Formula & Case & Method & d$_{avg}$ of the bonds involved in the stretching mode [angstrom] & Cartesian interatomic force constant along the bond [eV/Å²] \\
\hline
α-cristobalite SiO$_{2}$(101) surface with 4.9 single silanol groups per nm² & band of the O-H stretch of OH bonded to Ge (one mode per cell) at the reacting site before the step Ge-O-H* + HfCl4 → Ge-O-HfCl3* + HCl (earlier: GeCl4 binds at O-H and loses Cl as HCl, then H2O replaces the grafted group's Cl with OH, releasing HCl (three times)), 1.6 nm² cell & r2SCAN+rVV10 & 0.963 & 49.7 \\